1. Ca₂Ta₂VO₈ in C2/c, monoclinic: r2SCAN+U V/N 12.3 Å³/atom
2. LuCuZrS₄ in Imma, orthorhombic: r²SCAN V/N 21.1 Å³/atom
3. BaYSn₃ in Cmcm, orthorhombic: r²SCAN V/N 32.7 Å³/atom
4. YbPtZn in Pnma, orthorhombic: r²SCAN V/N 19.1 Å³/atom
5. Pd₉Sn₂Te in P4/mmm, tetragonal: r²SCAN V/N 16.3 Å³/atom
6. TlNiCl₃ in P6₃/mmc, hexagonal: r2SCAN+U V/N 24.2 Å³/atom
7. TiTaPt6 in P4/mmm: r²SCAN V/N 15.4 Å³/atom
8. Sc₆As₂Se₃S in C2/m, monoclinic: r²SCAN V/N 20.0 Å³/atom
9. La5Sn3 in I4/mcm: r²SCAN V/N 33.4 Å³/atom
10. LaMgGa₂ in Pnma, orthorhombic: r²SCAN V/N 23.6 Å³/atom
11. C₈H₁₃F₂N₃O₃S in P2₁, monoclinic: r2SCAN+rVV10 V/N 8.6 Å³/atom
12. K₃LuP₂ in Ibam, orthorhombic: r2SCAN+rVV10 V/N 32.7 Å³/atom
13. Gd₅C₂Cl₉ in P2₁/c, monoclinic: r2SCAN+rVV10 V/N 25.4 Å³/atom
14. LiAgNpCl₆ in P3̄1c, trigonal: r2SCAN+U V/N 25.2 Å³/atom
15. Rb₄AuSb in C2/c, monoclinic: r²SCAN V/N 44.5 Å³/atom
16. Mg₂CdPuO₆ in R3, rhombohedral: r2SCAN+U V/N 12.2 Å³/atom
17. Ru₂AlP in Cmcm, orthorhombic: r²SCAN V/N 13.4 Å³/atom
18. Rb₂Ga₂As₂O in C2/m, monoclinic: r2SCAN+rVV10 V/N 23.9 Å³/atom
19. Ti₂AuIn in Pmmm, orthorhombic: r²SCAN V/N 18.0 Å³/atom
20. KBaCrCl₆ in P3̄1c, trigonal: r2SCAN+U+rVV10 V/N 29.1 Å³/atom
21. Ba₂Pd₂Ag in C2/c, monoclinic: r²SCAN V/N 26.8 Å³/atom
22. RuRh2Zn in P4/mmm: r²SCAN V/N 13.5 Å³/atom
23. Ti2TaGe2 in P4/mbm: r²SCAN V/N 16.0 Å³/atom
24. V₅Al₄ in I4/mmm, tetragonal: r²SCAN V/N 14.2 Å³/atom